DFT results

orthorhombic Sc2Ni2Ge [Immm, orthorhombic] by PBEsol (remark: without LO-TO splitting) => top optical phonon 278 cm-1
delta′-Ti2N by HSE12s (remark: without LO-TO splitting) => top optical phonon 664 cm-1
tetragonal Sr2InO3F [P4/nmm, tetragonal], constrained to the Ba2InO3F lattice by HSE06 (remark: without LO-TO splitting) => top optical phonon 570 cm-1
orthorhombic CsCuCdS2 [Cmme, orthorhombic] by PBEsol (remark: without LO-TO splitting) => top optical phonon 401 cm-1